Calculated properties

compound & case & functional & remark & O IAO charge (ground state) [e] \\
\hline
non-crystalline HfO$_2$ layer over a non-crystalline Al$_2$O$_3$ underlayer & O atom (bonded to 3 Al at 1.76 to 1.95 Å; 3.8 Å from the defect's centre; 5.6 Å into the amorphous Al2O3 from the interface) at interstitial H (charge +1; 4.9 Å into the amorphous Al2O3 from the interface) in a stack & HSE & one small model of the interface & -0.89 \\